First-principles data

r2SCAN meta-GGA run on ZrOsCoGa (space group F-43m), on the lattice of ZrFeCoGa finished: B0 = 308 GPa
MACE-MPA-0 (machine-learned potential) run on In2MnSn2S6 (space group No. 12) finished: B0 = 43 GPa
GGA-PBEsol run on Rb2LaYO4 (space group No. 10) finished: B0 = 79 GPa
SevenNet-l3i5+D3(BJ) (machine-learned potential) run on Au2N2C2SO (space group No. 6), lattice parameters set to Ag2N2C2SO values finished: B0 = 15 GPa
r2SCAN meta-GGA run on Mn2CoGe (space group No. 216) finished: B0 = 128 GPa
GGA-PBEsol run on LiBiO3 (space group R3c) finished: B0 = 97 GPa
r2SCAN meta-GGA run on EuPt (space group No. 194) finished: B0 = 75 GPa
DFT-LDA run on MgInAlTe4 (space group No. 82) finished: B0 = 33 GPa
GGA-PBEsol run on Nb4Cu3 (space group No. 191) finished: B0 = 188 GPa
GFN1-xTB (tight binding) run on Pt7Sn (space group Fm-3m) finished: B0 = 205 GPa
GGA-PBEsol run on ScY2Ga2N5 (space group No. 44) finished: B0 = 140 GPa
SevenNet-0 (machine-learned potential) run on Na3AuTe2 (space group No. 214) finished: B0 = 13 GPa
GGA-PBEsol run on YZn2SbO6 (space group R3) finished: B0 = 152 GPa
SevenNet-0 (machine-learned potential) run on CoNi3Ge2Si2 (space group Amm2) finished: B0 = 189 GPa
PET-MAD-S 1.6 (machine-learned potential) run on ThBi (space group Pm-3m) finished: B0 = 67 GPa
MACE-MPA-0 (machine-learned potential) run on NbMnRuGa (space group No. 216) finished: B0 = 214 GPa
EAM (force field) run on MgTiFe4 (space group No. 216) finished: B0 = 158 GPa
r2SCAN meta-GGA run on Mg2Ta2Sc (space group No. 139) finished: B0 = 82 GPa
GGA-PBEsol run on RbK4CuAs2 (space group R-3m), on the lattice of RbK4CuSb2 finished: B0 = 8 GPa
DFT-LDA run on CdHgSSe (space group No. 119) finished: B0 = 62 GPa
PET-OMat-S (machine-learned potential) run on Ta2Pd (space group No. 140) finished: B0 = 204 GPa
SevenNet-0 (machine-learned potential) run on Rb2Li2SeTe (space group No. 99) finished: B0 = 16 GPa
MACE-MPA-0 (machine-learned potential) run on NaLiSe (space group No. 67) finished: B0 = 25 GPa
GGA-PBEsol run on Sr2LuAsO6 (space group No. 12) finished: B0 = 160 GPa